Simulation summary

When the reaction N2H4* → 2 NH2* on Mo(110) precovered with 1.7 (CH3)3CN per nm² (1.75 nm² cell) is calculated with optB88-vdW//rev-vdW-DF2 (remark: the same calculation in rev-vdW-DF2 missed its lab check on clean surfaces' barriers; the clean surface's cell may differ in width), the energy of the transition state less that on the clean surface, both relative to the gas is 0.03 eV. When the reaction NH3* → NH2* + H* on Ru(0001) precovered with 1.3 chd per nm² (1.59 nm² cell, chd: 1,3-cyclohexadiene) is calculated with rev-vdW-DF2 (remark: this method missed its lab check on clean surfaces' barriers; the search may have missed a lower arrangement of the layer; the clean surface's cell may differ in width), the energy of the transition state less that on the clean surface, both relative to the gas is 0.15 eV. When RhCl(PF3)2* → Rh(PF3)2* + Cl* on Rh(111) precovered with 6.4 Cl/nm² (A = 1.57 nm²) is calculated with RPBE//rev-vdW-DF2, the energy of the transition state less that on the clean surface, both relative to the gas is 2.19 eV. We ran r2SCAN+rVV10//rev-vdW-DF2 on the reaction Ni(Cp)* → Ni(cyclo[CCHCHCHCH])* + H* on Al/Ni-terminated NiAl(110) precovered with 3.2 I per nm² (A = 0.94 nm²) (remark: the same calculation in rev-vdW-DF2 missed its lab check on clean surfaces' barriers; the barrier may be too high, as the path starts above the reactants' lowest state; it binds differently on the clean surface) and found that its energy of the transition state less that on the clean surface, both relative to the gas is -0.04 eV. We ran optB88-vdW//rev-vdW-DF2 on NH3(ads) → NH2(ads) + H(ads) on acetylacetonate-covered Ir(111) (3.1 ligands/nm²) (1.61 nm² cell, acac: acetylacetonate) (remark: the same calculation in rev-vdW-DF2 missed its lab check on clean surfaces' barriers; the layer has a lower arrangement that the search missed; the layer rearranges into a lower form than its reference; the search may have missed a lower arrangement of the layer; the clean surface's cell may differ in width) and found that its energy of the transition state less that on the clean surface, both relative to the gas is 0.43 eV. When the reaction OH* → H* + O* on Si-terminated tetragonal MoSi2(112) precovered with 7.3 O per nm² (A = 1.24 nm²) is calculated with RPBE//rev-vdW-DF2 (remark: the layer has a lower arrangement that the search missed; the surface itself rearranges; counts from the reactant's rearranged layer; may include a further rebuilding of the surface), the energy of the transition state less that on the clean surface, both relative to the gas is -1.41 eV.